free-standing wurtzite (P6_3mc) ZnO(0001) slab with 6 cation layers, 2×2 supercell, 2 F⁻ adsorbed on the positive surface and as many H⁺ on the negative surface per 36 Å² cell by LDA on r²SCAN+rVV10 geometries (remark: not checked against measurements; the bare film is only metastable) -> formation energy per pair of surface charges from the clean film and HF (negative when energetically favoured) -2.917 eV
unpassivated germanium (100) in the p(2×2) tilted-dimer structure, Ti atom (bonded to 4 Cl, and to Ge of the surface) of intact adsorbed TiCl4, at a coverage of 0.78/nm² by HSE06 ΔSCF on r²SCAN+rVV10 geometries (remark: its lab check passed, but had no case like this; its calibration, in a metal, may not carry over; less sure, as electrons probably drifted into a level that the hole pulls down; less sure for a transition metal in a compound) -> binding energy Eb of the titanium 2p3/2 level with respect to the vacuum level of the surface without adsorbates (calibrated to one measured line) 460.75 eV
monoclinic ZrO2 (space group P21/c), Nb on Zr's site next to interstitial F, charge +1, spin 1/2, about C1 symmetry, nucleus: F with 2 O at 2.11 to 2.36 Å and 3 Zr at 2.25 to 2.44 Å, part of the defect, 2.11 Å from the atom with the most spin by PBEsol on HSE06 geometries (remark: a lower, rearranged state exists) -> site spin magnetisation (Voronoi-cell integration) 0.104 electrons
amorphous Ga-Zn oxide (Ga:Zn = 1:2), O atom (bonded to 1 Ga and 2 Zn; 3.73 Å from the defect) at an O vacancy (charge +2; the missing O was bonded to 1 Ga and 2 Zn; nearest metals Ga at 1.9 Å, Zn at 2.6 Å, Zn at 3.0 Å, Ga at 3.0 Å and Zn at 3.6 Å) by HSE06 on r²SCAN geometries (remark: such values missed their lab check; a learned potential made the glass) -> C_Q(¹⁷O) 5.37 MHz
pseudomorphic Si0.5Ge0.5 on Si(001), Si atom (bonded to 2 Si at 2.34 to 2.35 Å and 2 Ge at 2.38 to 2.44 Å; 3.9 Å from the defect's centre; 4.9 Å into the Si0.5Ge0.5 from the interface) at a Si vacancy (charge -2; 7.7 Å into the Si0.5Ge0.5 from the interface) in a stack by HSE06 ΔSCF (remark: atoms' shifts narrowly missed their lab check; one small model of the interface; not converged with the cell's size; the frozen core made Si's shifts 12% too large in test molecules) -> Si 2p BE shift vs. the same atom without the defect -0.74 eV
Ru(0001), with a quarter layer of O in hcp hollows (2×2), band of the Mo-Cl stretch of Cl bonded to Mo and Ru (one mode per cell) at the reacting site after the step MoO2Cl2 → MoO2Cl* + Cl*, 1.0 nm² cell by r²SCAN+rVV10 (remark: not checked against measurements; the product may have lower forms) -> IR intensity per cell with the field normal to the surface 0.9 km/mol
AlN (aluminium nitride), boron-on-aluminum substitution paired with a hafnium-on-aluminum substitution, charge 0, spin 1/2, about C1 symmetry, nucleus: Al with 4 N at 1.89 to 1.90 Å, 5.33 Å from the atom with the most spin by PBEsol on HSE06 geometries -> ²⁷Al CQ 1.37 MHz, site spin magnetisation (Voronoi-cell integration) 0.013 electrons
Si-O bond rupture in the Si(C₆H₅)(OH)₂-OSiH₃ model cluster by H₃PO₄-assisted water attack in aqueous solution, representing a low-k film or a silane monolayer, with 3 extra explicit water molecules and 1 M etchant, via an associative route by ωB97M-V/C-PCM//B3LYP-D4 (remark: this method missed its lab check; in ωB97M-V/SMD it lies below a neighboring minimum, so is no barrier from that side) -> Gibbs free energy of TS2 (2 H transfers) relative to the separated reactants at 25 °C 91.0 kJ/mol, Gibbs energy ΔG at 25 °C of transition state 3 (silicon–oxygen bond cleavage accompanied by hydrogen transfer) referenced to infinitely separated reactants 89.3 kJ/mol
CaF₂ (calcium difluoride) (space group Fm3̄m, No. 225), cleavage on the (100) plane, CaF2-type lattice, split-layer cleavage with F outermost on each face by r2SCAN (remark: this cut was chosen for its relaxed work, and a flat one may break fewer bonds) -> normal traction Tn at rigid opening δ = 0.15 Å 9.58 GPa, normal traction Tn at rigid opening δ = 0.3 Å 15.5 GPa, normal traction Tn at rigid opening δ = 0.45 Å 18.3 GPa, normal traction Tn at rigid opening δ = 0.6 Å 19.0 GPa, normal traction Tn at rigid opening δ = 0.8 Å 17.8 GPa, normal traction Tn at rigid opening δ = 1.05 Å 14.6 GPa
dissociation of adsorbed SiH₃SiH₂SiH₂ into adsorbed SiH₃SiH₂ and SiH₂ on the (110) surface of tetragonal MoSi₂, Mo/Si-terminated by harmonic transition-state theory on optB88-vdW//rev-vdW-DF2 (remark: the same calculation in rev-vdW-DF2 missed its lab check on barriers; a bond is so stretched that an adsorbate may be little more than its pieces) -> log₁₀ of the forward rate constant kf (s⁻¹) at 200 °C 9.0, log₁₀ of the forward rate constant kf (s⁻¹) at 300 °C 9.7, log₁₀ of the forward rate constant kf (s⁻¹) at 400 °C 10.2
hydroxylated (101) surface of α-cristobalite SiO₂, 4.9 OH nm⁻², all single silanols, reaction O-InMe2* → O-In(CH2)* + CH4 (hydrogen transfer between ligands; following O-H* + InMe3 → O-InMe2* + CH4; the grafted In is bonded to one O and one OH of the surface), 1.63 nm² surface cell by ωB97M-V//r²SCAN+rVV10 (remark: not checked against measurements) -> reaction energy to separated products at the most favorable site found 2.71 eV
zincblende carborundum, silver-on-silicon substitution, 3C polytype, charge 0, spin 3/2, about Td symmetry, nucleus: Si with 4 C at 1.88 to 1.89 Å, 6.18 Å from the atom with the most spin, mean of 12 alike by DD-PBE0 on HSE06 geometries (remark: the isotropic part lacks core polarization) -> isotropic hyperfine constant a(²⁹Si) -0.66 MHz, axial spin-dipolar term b of the ²⁹Si A-tensor (A∥ = a_iso + 2b) -0.35 MHz
amorphous HfO₂ with 6.7 OH/nm², reaction O-AlMe2* + H2O → O-AlMe(OH)* + CH4 (co-reactant's ligand exchange; following O-H* + AlMe3 → O-AlMe2* + CH4; the grafted Al is bonded to one O and one OH of the surface), 1.19 nm² surface cell by transition-state theory on rev-vdW-DF2//r²SCAN+rVV10 (remark: r2SCAN+rVV10 missed its lab check on barriers; a higher saddle may lie on the way; one patch of a glass that a learned potential made; the barrier may be largely the molecule's release from another site) -> base-10 logarithm of the per-site rate (s⁻¹, per free site) of barrier crossing from the gas at 1 Torr and 100 °C -1.9, base-10 logarithm of the per-site rate (s⁻¹, per free site) of barrier crossing from the gas at 1 Torr and 200 °C -1.2, base-10 logarithm of the per-site rate (s⁻¹, per free site) of barrier crossing from the gas at 1 Torr and 300 °C -0.7, base-10 logarithm of the per-site rate (s⁻¹, per free site) of barrier crossing from the gas at 1 Torr and 400 °C -0.3, log₁₀ of the first-order rate constant for reaction from the adsorbed state, in s⁻¹, at 100 °C 2.2, log₁₀ of the first-order rate constant for reaction from the adsorbed state, in s⁻¹, at 200 °C 4.5
In-O bond scission in In(OH)₂(H₂O)-OSi(OH)₃ (In silicate cluster model) by aqueous HF in the presence of H₃O⁺, reactants plus 3 explicit H2O, preformed etchant complex conc. 1 M, incoming group attaches to the metal first by LC-ωPBE-D3(BJ)/SMD//B3LYP-D4 (remark: this method missed its lab check; the metal has fewer neighbors than in many solids, so may react far more easily than its film; the metal may hold too few waters; ωB97M-V's barriers on metals are below measured ones; forms with a further bridge, which can be much lower, were left out) -> Δ‡G at 25 °C (greatest increase from the reactants or any preceding local minimum) 44.6 kJ/mol, log10 of the per-bond transition state theory rate in s⁻¹ at 25 °C with 1 M preformed etchant complex 5.0
amorphous Al2O3 on amorphous SiO2, O vacancy with added 2 H (charge +4; 2.4 Å into the amorphous Al2O3 from the interface; nearest its centre are H at 0.7 Å, O at 1.1 Å and Al at 2.0 Å) in a stack by PBEsol on HSE06 geometries (remark: atoms' shifts narrowly missed their lab check; one small model of the interface; includes a wider rearrangement of the stack; an unsure alignment; atoms move off their sites; the passivant doesn't stay bonded at the defect) -> initial-state Al 2p binding energy shift due to the defect, for a single atom 4.9 Å from the defect centre 1.61 eV, initial-state O 1s binding energy shift due to the defect, for a single atom 5.1 Å from the defect centre 1.17 eV
the gas-phase ligand exchange NiH(tmeda)Cl + BH3 → NiH2(tmeda) + BH2Cl, tmeda: tetramethylethylenediamine by ωB97X-D3(BJ) (remark: a ground state's spin is unsure) -> length of the reacting Ni–Cl bond in the first reactant 2.23 Å, Mayer bond order of the reacting Ni-Cl bond in the first reactant 0.76, Hirshfeld partial charge on the Ni atom of the first reactant 0.18 e